First-principles data

r2SCAN meta-GGA gives orthorhombic LaCo5 intermetallic [Cmmm, no. 65] a crystallographic density D_x of 8.14 g/cm3, a signed distance to the hull of all other phases (positive above) of 66 meV atom⁻¹, an E_coh of 4.55 eV/atom and a DOS at E_F of 0.77 per eV per atom. In the lab, LaCo5 (P6/mmm) shows a density of 8.03 g/cm³ (approximate).

DFT (PBEsol) predicts that Li2SiS3 [Cc] has a crystallographic density D_x of 2.00 g/cm3. When Li2SiS3 (equilibrium orthorhombic, Cmc21) is measured, the density is 1.97 g/cm³ (calculated from lattice parameters).